gas-phase reaction CH3 → CH2 + H by PBE0-D3(BJ) -> C-H bond length to the leaving ligand in the reactant 1.079 angstrom, total Wiberg-Mayer bond order to the leaving ligand 0.96, relaxed force constant of the dissociating bond 578 N/m, total Bader charge of the departing ligand in the reactant complex 0.04 e, electronic bond dissociation energy without fragment relaxation 489 kJ mol⁻¹
the gas-phase reaction CH3Cl → CH2Cl + H by PBE0-D3(BJ) -> C-H bond length to the leaving ligand in the reactant 1.086 angstrom, total Wiberg-Mayer bond order to the leaving ligand 0.94, relaxed force constant of the dissociating bond 543 N/m, total Bader charge of the departing ligand in the reactant complex 0.05 e, electronic bond dissociation energy without fragment relaxation 460 kJ mol⁻¹
the gas-phase reaction CH2Br2 → CHBr2 + H by PBE0-D3(BJ) -> C-H bond length to the leaving ligand in the reactant 1.083 angstrom, total Wiberg-Mayer bond order to the leaving ligand 0.92, relaxed force constant of the dissociating bond 556 N/m, total Bader charge of the departing ligand in the reactant complex 0.09 e, electronic bond dissociation energy without fragment relaxation 440 kJ mol⁻¹
gas-phase reaction CH3F → CH2F + H by PBE0-D3(BJ) -> C-H bond length to the leaving ligand in the reactant 1.091 angstrom, total Wiberg-Mayer bond order to the leaving ligand 0.94, relaxed force constant of the dissociating bond 527 N/m, total Bader charge of the departing ligand in the reactant complex 0.02 e, electronic bond dissociation energy without fragment relaxation 460 kJ mol⁻¹
the gas-phase reaction CHF3 → CF3 + H by PBE0-D3(BJ) -> C-H bond length to the leaving ligand in the reactant 1.091 angstrom, total Wiberg-Mayer bond order to the leaving ligand 0.89, relaxed force constant of the dissociating bond 538 N/m, total Bader charge of the departing ligand in the reactant complex 0.09 e, electronic bond dissociation energy without fragment relaxation 461 kJ mol⁻¹